Simulation summary

r2SCAN+rVV10 gives alpha-HC(NH2)2SnI3 in Amm2, #38 a ΔHf of -0.37 eV atom⁻¹.
DFT (r2SCAN) gives Ga3Ni4Ti in Im-3m, #229 a ΔHf of -0.39 eV atom⁻¹.
DFT (r2SCAN) predicts that GeMgY in P-62m, #189 has a ΔHf of -0.68 eV atom⁻¹.
DFT (r2SCAN) gives AlTiZn2 in P4/mmm, #123 a ΔHf of -0.36 eV atom⁻¹.
DFT (r2SCAN) gives F48Ga7MnTa8 in P1, #1 a ΔHf of -3.06 eV atom⁻¹.
DFT (r2SCAN) predicts that Al2Ni6Zr3 in Im-3m, #229 has a ΔHf of -0.57 eV atom⁻¹.
DFT (r2SCAN) gives IrZr in Cmcm, #63 a ΔHf of -0.97 eV atom⁻¹.
DFT (r2SCAN) predicts that Ir3Ru5 in Pmm2, #25 has a ΔHf of -0.03 eV atom⁻¹.
r2SCAN+rVV10 predicts that anti-Ruddlesden–Popper Ba4As2O in I4/mmm has a ΔHf of -1.80 eV atom⁻¹.
DFT (r2SCAN) gives BiLuO2 in R-3m, #166 a ΔHf of -2.57 eV atom⁻¹.
r2SCAN+rVV10 predicts that AuSe2Sn3 in P-3m1, #164 has a ΔHf of -0.29 eV atom⁻¹.
r2SCAN+rVV10 gives GaGe2Sb in R3m, #160 a ΔHf of -0.04 eV atom⁻¹.
r2SCAN+rVV10 gives Ca8Y in I4/mmm a ΔHf of 0.05 eV atom⁻¹.
DFT (r2SCAN) predicts that In8Se in I4/mmm, #139 has a ΔHf of -0.05 eV atom⁻¹.
DFT (r2SCAN) predicts that MgPdY in P-62m, #189 has a ΔHf of -0.69 eV atom⁻¹.
DFT (r2SCAN) gives AuSTa5 in F-43m, #216 a ΔHf of -0.39 eV atom⁻¹.